Relaxed structures from a DFT study of interstitial Ni at the perfect screw dislocation in Si (Fd-3m)

They can include metastable forms and reference structures, such as a clean host or a free molecule. Learned potentials proposed many of the starting structures, and made any amorphous part.

The defect in the dipole's cell (NiSi576), relaxed in r2SCAN:
577
Lattice="20.3435 -18.8596 1.9249 19.8426 18.8596 -1.9245 0 0 15.3992" pbc="T T T"
Si 28.887 9.815 -0.956
Si 13.284 8.966 -0.688
Si 26.653 9.074 -0.731
Si 13.279 6.61 -0.624
Si 15.503 9.772 -0.551
Si 24.411 13.009 -0.573
Si 17.762 5.876 -0.458
Si 24.436 5.926 -0.53
Si 19.972 9.039 -0.49
Si 22.193 9.845 -0.532
Si 15.503 12.13 -0.52
Si 22.188 12.203 -0.483
Ni 32.824 4.656 -0.384
Si 19.98 6.683 -0.447
Si 17.722 12.932 -0.443
Si 17.791 3.522 -0.318
Si 17.702 15.286 -0.314
Si 19.912 16.103 -0.292
Si 15.735 0.364 -0.027
Si 39.063 0.384 0.007
Si 19.853 18.455 -0.047
Si 13.57 -0.453 0.05
Si 5.597 0.442 0.08
Si 28.786 0.527 0.299
Si 24.644 -3.505 0.397
Si 13.504 -2.812 0.36
Si 5.488 2.786 0.357
Si 34.572 3.413 0.385
Si 26.864 -2.697 0.54
Si 11.318 -3.702 0.644
Si 32.295 2.607 0.55
Si 7.719 3.51 0.608
Si 11.305 -6.021 0.719
Si 7.711 5.884 0.703
Si 29.144 -6.67 0.84
Si 29.979 6.686 0.861
Si 30.007 9.041 0.932
Si 9.053 -6.686 1.043
Si 9.925 9.017 0.972
Si 9.926 6.653 1.051
Si 31.358 -5.9 1.185
Si 27.74 6.01 1.187
Si 12.161 9.761 1.192
Si 25.544 9.85 1.243
Si 31.35 -3.525 1.279
Si 27.745 3.691 1.264
Si 14.409 5.845 1.348
Si 25.544 12.214 1.303
Si 6.762 -2.664 1.379
Si 12.204 2.678 1.351
Si 16.631 6.645 1.441
Si 23.322 6.707 1.408
Si 16.625 9.002 1.391
Si 23.316 9.064 1.375
Si 18.846 9.806 1.434
Si 14.379 12.915 1.392
Si 4.544 -3.487 1.501
Si 33.58 -2.797 1.526
Si 25.562 2.793 1.534
Si 14.425 3.487 1.494
Si 21.103 5.903 1.484
Si 18.838 12.161 1.476
Si 21.056 12.967 1.466
Si 10.285 -0.549 1.603
Si 18.915 2.735 1.641
Si 21.127 3.547 1.618
Si 21.029 15.321 1.605
Si 33.469 -0.447 1.795
Si 25.499 0.434 1.844
Si 23.334 -0.382 1.92
Si 2.199 0.416 1.905
Si 12.405 0.354 1.884
Si 18.988 0.385 1.906
Si 35.698 0.362 1.909
Si 16.782 -0.432 1.956
Si 6.676 -0.339 2.027
Si 19.16 -16.124 2.179
Si 21.37 -15.307 2.201
Si 21.278 -3.54 2.21
Si 16.831 -2.785 2.187
Si 21.349 -12.952 2.331
Si 19.088 -6.7 2.338
Si 21.307 -5.894 2.349
Si 14.619 -3.59 2.291
Si 23.488 -2.724 2.257
Si 35.655 2.705 2.289
Si 4.363 3.575 2.284
Si 16.908 -12.225 2.352
Si 23.567 -12.148 2.407
Si 16.876 -9.865 2.42
Si 23.566 -9.79 2.44
Si 19.097 -9.057 2.38
Si 14.631 -5.945 2.42
Si 14.693 -12.987 2.491
Si 25.79 -6.628 2.515
Si 10.154 -2.773 2.512
Si 12.401 -9.086 2.64
Si 25.785 -8.983 2.578
Si 12.414 -6.738 2.634
Si 28.039 -3.495 2.585
Si 31.137 3.474 2.568
Si 28.027 -5.863 2.703
Si 8.814 2.869 2.655
Si 31.151 5.844 2.682
Si 28.798 0.557 2.816
Si 8.71 0.563 2.931
Si 28.884 9.837 2.91
Si 7.933 -5.867 3.036
Si 11.059 5.85 3.044
Si 32.508 -6.747 3.108
Si 28.894 2.862 3.103
Si 7.946 -3.498 3.154
Si 30.247 -2.771 3.226
Si 11.062 3.483 3.184
Si 13.283 6.635 3.232
Si 26.647 6.72 3.171
Si 13.277 8.998 3.167
Si 26.656 9.077 3.151
Si 24.429 5.932 3.336
Si 15.503 9.781 3.299
Si 22.191 9.837 3.315
Si 15.497 12.137 3.329
Si 24.408 12.999 3.266
Si 34.71 -3.588 3.443
Si 17.756 5.869 3.389
Si 19.976 6.676 3.399
Si 19.97 9.032 3.357
Si 22.187 12.195 3.364
Si 17.716 12.94 3.408
Si 36.925 -2.787 3.55
Si 3.395 -2.719 3.483
Si 15.564 2.698 3.476
Si 17.78 3.512 3.528
Si 24.452 3.577 3.459
Si 17.693 15.296 3.539
Si 22.243 2.767 3.566
Si 19.905 16.107 3.563
Si 26.765 -0.343 3.717
Si 3.242 -0.378 3.82
Si 36.878 -0.434 3.779
Si 15.606 0.356 3.831
Si 22.29 0.417 3.833
Si 32.495 0.358 3.849
Si 39.084 0.383 3.832
Si 19.833 18.457 3.827
Si 13.381 -0.459 3.932
Si 20.101 -0.403 3.861
Si 5.407 0.437 3.898
Si 22.497 -16.094 4.099
Si 18.033 -15.346 4.14
Si 17.951 -3.57 4.127
Si 20.162 -2.754 4.106
Si 30.379 -0.55 4.139
Si 24.635 -3.488 4.244
Si 13.49 -2.804 4.209
Si 5.474 2.795 4.209
Si 18.011 -12.99 4.271
Si 24.689 -12.931 4.334
Si 20.23 -12.18 4.266
Si 20.221 -9.822 4.308
Si 15.755 -6.728 4.332
Si 22.438 -6.658 4.299
Si 17.973 -5.925 4.257
Si 34.508 3.494 4.262
Si 13.54 -12.228 4.446
Si 15.757 -9.085 4.363
Si 22.443 -9.017 4.35
Si 24.66 -5.85 4.395
Si 26.854 -2.668 4.363
Si 32.29 2.68 4.397
Si 26.911 -12.149 4.506
Si 13.535 -9.879 4.514
Si 26.911 -9.794 4.519
Si 11.257 -3.523 4.46
Si 7.659 3.686 4.494
Si 11.263 -5.897 4.559
Si 7.671 6.005 4.569
Si 29.147 -6.685 4.694
Si 30.019 6.65 4.681
Si 29.14 -9.043 4.766
Si 9.929 9.026 4.823
Si 30.016 9.015 4.767
Si 9.046 -6.661 4.907
Si 9.923 6.667 4.896
Si 31.399 -6.022 5.019
Si 27.802 5.886 5.039
Si 31.411 -3.703 5.092
Si 27.803 3.511 5.143
Si 12.158 9.777 5.069
Si 25.527 9.875 5.094
Si 6.773 -2.696 5.199
Si 12.215 2.649 5.228
Si 14.409 5.832 5.195
Si 16.626 9 5.238
Si 23.309 9.067 5.228
Si 25.529 12.228 5.158
Si 4.551 -3.504 5.338
Si 14.434 3.47 5.348
Si 21.092 5.907 5.336
Si 16.631 6.641 5.291
Si 23.309 6.71 5.263
Si 18.848 9.804 5.281
Si 18.843 12.161 5.32
Si 14.382 12.912 5.251
Si 21.063 12.97 5.312
Si 33.597 -2.812 5.375
Si 25.574 2.786 5.388
Si 21.04 15.327 5.448
Si 8.691 0.532 5.452
Si 18.906 2.736 5.487
Si 21.117 3.552 5.466
Si 33.664 -0.453 5.68
Si 6.573 -0.372 5.731
Si 18.968 0.385 5.732
Si 25.686 0.441 5.663
Si 16.778 -0.435 5.759
Si 23.461 -0.374 5.762
Si 2.197 0.414 5.804
Si 35.83 0.36 5.762
Si 12.302 0.324 5.878
Si 19.17 -16.127 6.023
Si 21.381 -15.315 6.046
Si 16.824 -2.785 6.027
Si 14.614 -3.595 6.135
Si 21.288 -3.53 6.064
Si 23.504 -2.716 6.116
Si 35.677 2.701 6.106
Si 4.36 3.574 6.139
Si 21.357 -12.958 6.179
Si 16.883 -12.212 6.219
Si 19.099 -9.051 6.233
Si 19.093 -6.694 6.192
Si 21.312 -5.887 6.201
Si 14.659 -13.009 6.331
Si 23.575 -12.154 6.257
Si 16.878 -9.855 6.275
Si 23.566 -9.798 6.289
Si 14.631 -5.949 6.261
Si 25.792 -9.015 6.422
Si 12.406 -6.727 6.436
Si 25.786 -6.653 6.358
Si 28.008 -3.501 6.407
Si 8.823 2.755 6.361
Si 31.12 3.483 6.438
Si 12.403 -9.083 6.454
Si 28.01 -5.868 6.546
Si 10.163 -2.881 6.507
Si 31.133 5.852 6.552
Si 30.36 -0.579 6.658
Si 28.889 9.814 6.746
Si 10.267 -0.576 6.782
Si 7.915 -5.858 6.898
Si 30.256 -2.886 6.932
Si 11.042 5.846 6.886
Si 32.502 -6.728 7.006
Si 7.915 -3.494 7.036
Si 11.03 3.478 7.005
Si 26.652 6.726 6.964
Si 13.284 8.965 7.011
Si 26.654 9.074 6.97
Si 28.913 2.758 7.085
Si 13.279 6.61 7.075
Si 15.503 9.772 7.149
Si 24.41 13.01 7.128
Si 17.761 5.876 7.242
Si 24.437 5.927 7.173
Si 19.971 9.039 7.21
Si 22.192 9.845 7.168
Si 15.503 12.129 7.179
Si 22.187 12.203 7.218
Si 34.709 -3.595 7.299
Si 3.415 -2.721 7.324
Si 15.581 2.706 7.335
Si 24.447 3.572 7.305
Si 19.978 6.683 7.254
Si 17.722 12.93 7.254
Si 36.919 -2.784 7.41
Si 22.236 2.767 7.407
Si 17.791 3.522 7.383
Si 17.703 15.284 7.382
Si 19.913 16.103 7.406
Si 32.396 0.321 7.554
Si 22.287 0.414 7.637
Si 19.855 18.454 7.649
Si 13.57 -0.453 7.75
Si 3.374 -0.377 7.677
Si 20.08 -0.403 7.687
Si 26.664 -0.371 7.709
Si 36.873 -0.434 7.677
Si 15.735 0.364 7.673
Si 39.063 0.385 7.705
Si 5.598 0.441 7.779
Si 22.492 -16.092 7.96
Si 18.044 -15.339 7.979
Si 17.942 -3.565 7.974
Si 20.153 -2.753 7.951
Si 28.784 0.533 7.987
Si 18.016 -12.985 8.116
Si 20.234 -12.179 8.109
Si 22.437 -6.663 8.149
Si 17.965 -5.921 8.106
Si 24.644 -3.504 8.097
Si 13.504 -2.812 8.06
Si 5.489 2.786 8.056
Si 34.528 3.468 8.09
Si 24.693 -12.93 8.193
Si 20.224 -9.824 8.155
Si 15.751 -9.082 8.215
Si 22.444 -9.019 8.198
Si 15.746 -6.725 8.184
Si 24.66 -5.863 8.242
Si 26.865 -2.696 8.239
Si 32.309 2.646 8.206
Si 13.523 -12.228 8.291
Si 11.318 -3.699 8.346
Si 7.72 3.509 8.307
Si 26.907 -12.129 8.404
Si 13.522 -9.863 8.354
Si 26.908 -9.778 8.397
Si 11.305 -6.018 8.422
Si 7.712 5.884 8.403
Si 29.144 -6.671 8.539
Si 30.014 6.67 8.545
Si 29.144 -9.035 8.618
Si 30.021 9.03 8.623
Si 9.053 -6.686 8.745
Si 9.925 9.017 8.671
Si 9.926 6.653 8.75
Si 31.359 -5.903 8.884
Si 27.762 6.005 8.877
Si 12.161 9.76 8.892
Si 25.544 9.85 8.943
Si 31.352 -3.529 8.978
Si 27.751 3.686 8.955
Si 14.408 5.845 9.048
Si 25.543 12.215 9.002
Si 6.762 -2.662 9.079
Si 12.204 2.678 9.051
Si 16.63 6.645 9.142
Si 23.322 6.708 9.108
Si 16.624 9.002 9.091
Si 23.316 9.065 9.075
Si 18.845 9.806 9.134
Si 14.38 12.91 9.092
Si 4.543 -3.486 9.201
Si 33.585 -2.809 9.224
Si 25.566 2.795 9.234
Si 14.425 3.487 9.194
Si 21.103 5.903 9.185
Si 18.837 12.161 9.176
Si 21.055 12.968 9.166
Si 10.285 -0.548 9.303
Si 18.915 2.736 9.341
Si 21.127 3.547 9.32
Si 21.028 15.321 9.304
Si 33.478 -0.466 9.496
Si 25.5 0.435 9.543
Si 23.335 -0.381 9.62
Si 2.2 0.416 9.603
Si 12.405 0.354 9.584
Si 18.988 0.385 9.607
Si 35.7 0.358 9.605
Si 16.782 -0.431 9.656
Si 6.676 -0.338 9.727
Si 19.159 -16.123 9.876
Si 21.37 -15.306 9.899
Si 21.278 -3.54 9.91
Si 16.832 -2.784 9.887
Si 21.352 -12.951 10.027
Si 19.088 -6.701 10.038
Si 21.306 -5.894 10.049
Si 14.619 -3.589 9.991
Si 23.488 -2.724 9.956
Si 35.655 2.702 9.969
Si 4.365 3.575 9.982
Si 16.885 -12.221 10.065
Si 23.569 -12.147 10.105
Si 16.876 -9.863 10.122
Si 23.566 -9.79 10.14
Si 19.097 -9.057 10.08
Si 14.631 -5.944 10.12
Si 14.662 -13.027 10.158
Si 25.79 -6.628 10.214
Si 10.153 -2.771 10.212
Si 31.156 3.473 10.247
Si 12.413 -9.089 10.328
Si 25.785 -8.983 10.278
Si 12.416 -6.74 10.332
Si 28.038 -3.497 10.283
Si 28.027 -5.864 10.402
Si 8.814 2.869 10.355
Si 31.163 5.838 10.384
Si 28.802 0.56 10.506
Si 8.71 0.563 10.631
Si 28.889 9.832 10.601
Si 7.933 -5.865 10.736
Si 11.059 5.85 10.744
Si 32.508 -6.749 10.808
Si 28.909 2.865 10.792
Si 26.66 9.075 10.847
Si 7.945 -3.496 10.854
Si 30.247 -2.775 10.923
Si 11.062 3.483 10.884
Si 13.283 6.635 10.932
Si 26.659 6.718 10.862
Si 13.277 8.998 10.868
Si 24.437 5.932 11.031
Si 15.503 9.78 11
Si 22.19 9.838 11.015
Si 15.496 12.137 11.031
Si 24.407 12.999 10.966
Si 34.713 -3.594 11.144
Si 17.755 5.869 11.089
Si 19.975 6.677 11.099
Si 19.969 9.033 11.056
Si 22.186 12.195 11.064
Si 17.716 12.94 11.108
Si 36.927 -2.794 11.246
Si 3.394 -2.718 11.183
Si 15.564 2.698 11.176
Si 17.78 3.512 11.228
Si 24.458 3.577 11.16
Si 17.693 15.296 11.24
Si 22.247 2.768 11.266
Si 19.904 16.107 11.263
Si 26.769 -0.341 11.415
Si 3.242 -0.378 11.52
Si 36.883 -0.444 11.47
Si 32.499 0.342 11.537
Si 15.606 0.356 11.531
Si 22.292 0.417 11.534
Si 39.087 0.38 11.528
Si 19.833 18.456 11.527
Si 13.381 -0.459 11.631
Si 20.102 -0.402 11.56
Si 5.407 0.437 11.598
Si 22.5 -16.094 11.795
Si 18.032 -15.348 11.835
Si 17.952 -3.569 11.827
Si 20.163 -2.754 11.805
Si 30.377 -0.553 11.829
Si 24.636 -3.487 11.943
Si 13.49 -2.804 11.909
Si 5.474 2.796 11.909
Si 18.017 -12.991 11.964
Si 24.69 -12.931 12.033
Si 20.234 -12.18 11.961
Si 20.221 -9.823 12.007
Si 22.443 -9.017 12.05
Si 15.755 -6.727 12.032
Si 22.438 -6.658 11.999
Si 17.973 -5.924 11.957
Si 34.517 3.486 11.961
Si 13.547 -12.243 12.126
Si 15.758 -9.084 12.063
Si 24.66 -5.85 12.095
Si 26.856 -2.667 12.062
Si 32.297 2.661 12.075
Si 26.912 -12.149 12.205
Si 13.539 -9.889 12.205
Si 26.911 -9.794 12.219
Si 11.257 -3.524 12.158
Si 7.658 3.686 12.194
Si 11.264 -5.899 12.255
Si 7.67 6.005 12.269
Si 29.146 -6.685 12.393
Si 30.021 6.652 12.361
Si 29.14 -9.043 12.466
Si 9.929 9.026 12.523
Si 30.018 9.017 12.462
Si 9.049 -6.665 12.602
Si 9.922 6.668 12.596
Si 31.399 -6.023 12.719
Si 27.807 5.885 12.735
Si 31.411 -3.703 12.792
Si 27.822 3.509 12.844
Si 12.158 9.777 12.77
Si 25.529 9.873 12.79
Si 6.772 -2.696 12.899
Si 12.214 2.649 12.928
Si 14.409 5.832 12.895
Si 16.625 9 12.939
Si 23.311 9.067 12.926
Si 25.529 12.227 12.856
Si 4.55 -3.503 13.038
Si 14.433 3.469 13.048
Si 21.095 5.907 13.033
Si 16.631 6.641 12.991
Si 23.312 6.71 12.958
Si 18.848 9.805 12.982
Si 18.842 12.162 13.022
Si 14.381 12.914 12.953
Si 21.062 12.971 13.013
Si 33.597 -2.816 13.075
Si 25.586 2.786 13.085
Si 21.039 15.328 13.149
Si 8.691 0.532 13.152
Si 18.907 2.736 13.186
Si 21.118 3.552 13.165
Si 33.67 -0.457 13.37
Si 6.572 -0.371 13.432
Si 18.968 0.385 13.432
Si 25.691 0.442 13.362
Si 16.779 -0.435 13.459
Si 23.465 -0.373 13.462
Si 35.842 0.342 13.452
Si 2.196 0.414 13.504
Si 12.301 0.323 13.578
Si 19.176 -16.13 13.714
Si 21.385 -15.315 13.742
Si 16.825 -2.785 13.727
Si 14.614 -3.595 13.835
Si 21.289 -3.53 13.764
Si 23.505 -2.716 13.815
Si 35.702 2.675 13.79
Si 4.359 3.574 13.839
Si 21.359 -12.959 13.875
Si 16.896 -12.212 13.909
Si 19.099 -9.05 13.933
Si 19.093 -6.694 13.892
Si 21.313 -5.886 13.901
Si 14.678 -13.009 14.01
Si 23.576 -12.154 13.955
Si 16.877 -9.855 13.975
Si 23.566 -9.798 13.988
Si 14.631 -5.949 13.96
Si 12.405 -9.088 14.148
Si 25.792 -9.015 14.121
Si 12.407 -6.731 14.131
Si 25.786 -6.653 14.058
Si 28.007 -3.502 14.106
Si 8.822 2.755 14.061
Si 31.085 3.455 14.09
Si 28.01 -5.868 14.245
Si 10.163 -2.882 14.205
Si 30.354 -0.578 14.346
Si 31.062 5.875 14.258
Si 10.267 -0.577 14.481
Si 7.916 -5.861 14.594
Si 30.255 -2.884 14.631
Si 11.042 5.846 14.586
Si 32.502 -6.727 14.706
Si 7.915 -3.496 14.733
Si 11.03 3.478 14.706
Si 26.651 6.725 14.66
Si 28.912 2.754 14.804
Si 34.708 -3.592 15.002
Si 3.414 -2.72 15.024
Si 15.581 2.706 15.035
Si 24.451 3.571 15.001
Si 36.918 -2.785 15.113
Si 22.238 2.767 15.105
Si 32.394 0.32 15.234
Si 22.288 0.414 15.336
Si 3.372 -0.377 15.378
Si 20.081 -0.403 15.386
Si 26.666 -0.373 15.41
Si 36.873 -0.435 15.38
Si 22.49 -16.092 15.66
Si 18.058 -15.349 15.672
Si 17.942 -3.565 15.673
Si 20.154 -2.753 15.651
Si 18.025 -12.995 15.802
Si 20.238 -12.18 15.807
Si 22.437 -6.663 15.849
Si 17.965 -5.921 15.806
Si 24.691 -12.93 15.893
Si 20.223 -9.824 15.855
Si 15.747 -9.084 15.916
Si 22.444 -9.02 15.898
Si 15.746 -6.726 15.883
Si 24.66 -5.863 15.942
Si 13.552 -12.192 15.958
Si 26.906 -12.128 16.104
Si 13.51 -9.848 16.067
Si 26.908 -9.778 16.097
Si 29.144 -9.034 16.318
